DFT results

Ca4GeS5 (I4) by hybrid DFT (HSE06) -> calculated energy gap 2.91 eV
ordered BaSrTiSe3.5S0.5 (P1) by MACE-MPA-0 (machine-learned potential) -> incompressibility 22 GPa
K2CuAuO4 (Amm2), in the Rb2CuAuO4 lattice by DFT (r2SCAN) (remark: without LO-TO splitting) -> highest Γ-point phonon frequency 631 cm⁻¹
SbAsV2O8 (P2) by AK13 -> electron band mass 1.53 m_0
In4Sb3Se (Pmm2) by DFT (PBEsol) -> electronic density of states near the Fermi level (within about 0.2 eV) 0.455 states/eV per atom, G_VRH 11.87 GPa, Young's modulus (Voigt–Reuss–Hill average) 33.22 GPa, Hill-averaged Poisson ratio 0.400, longitudinal wave velocity of the polycrystalline aggregate 3.194 km s⁻¹, shear sound speed (polycrystalline) 1.307 km s⁻¹
TaPt2 (Cmcm) by PBEsol+SOC -> calculated energy gap 0.00 eV
MoFe2Rh (I4/mmm) by DFT (r2SCAN) (remark: doubtful; without LO-TO splitting) -> highest Γ-point phonon frequency 257 cm⁻¹
BiAsTe3 (Cm) by rVV10 -> E_f -0.08 eV atom⁻¹